DFT results

Formula, System, Theory, Remark, Result
"2H-WS2:Hf (P63/mmc, [Hf] = 7.7×10²⁰ cm⁻³, 4.17% of W sites)", "non-SOC calculation, bulk layered phase, ordered array of charge-neutral dopants, undoped lattice constants from r2SCAN+rVV10", TASK on r²SCAN+rVV10 geometries, "not checked against measurements; its carriers just fill a band of the ordered array, and might be free in a random alloy", energy of the conduction valley at 0.25 of the way from K to H relative to the band edge (undoped host) 0.022 eV; change on doping in the energy of the conduction valley at 0.25 of the way from K to H relative to the band edge 0.032 eV
2H-MoSe2 (P63/mmc) with O on 6.25% of the Se sites (2.0×10²¹ cm⁻³), "bulk layered crystal, periodic array of neutral dopants, at the undoped r2SCAN+rVV10 lattice, no spin-orbit coupling", TASK on r²SCAN+rVV10 geometries, not checked against measurements, energy of the conduction valley at 0.25 of the way from K to H relative to the band edge (undoped host) 0.033 eV; change on doping in the energy of the conduction valley at 0.25 of the way from K to H relative to the band edge -0.249 eV; depth of the valence valley at K below the valence band edge (undoped host) 0.329 eV; change on doping in the depth of the valence valley at K below the valence band edge 0.210 eV
"F-doped 2H-WS2 (P63/mmc, 6.25% of S sites substituted, 2.3×10²¹ cm⁻³)", "bulk, supercell with neutral dopants, fixed undoped r2SCAN+rVV10 lattice, Wyckoff site symmetry m, spin-orbit coupling omitted", r²SCAN on r²SCAN+rVV10 geometries, "not checked against measurements; another form is close in energy, and other methods may prefer it", energy of the conduction valley at 0.25 of the way from K to H relative to the band edge (undoped host) 0.169 eV; change on doping in the energy of the conduction valley at 0.25 of the way from K to H relative to the band edge -0.003 eV
"2H-WSe2:Br (P63/mmc, [Br] = 3.2×10²⁰ cm⁻³, 1% of Se sites)", "non-SOC calculation, bulk layered phase, ordered array of charge-neutral dopants, undoped lattice constants from r2SCAN+rVV10", LAK on r²SCAN+rVV10 geometries, not checked against measurements, energy of the conduction valley at 0.25 of the way from K to H relative to the band edge (undoped host) 0.260 eV; change on doping in the energy of the conduction valley at 0.25 of the way from K to H relative to the band edge 0.020 eV; depth of the valence valley at K below the valence band edge (undoped host) 0.223 eV; change on doping in the depth of the valence valley at K below the valence band edge -0.006 eV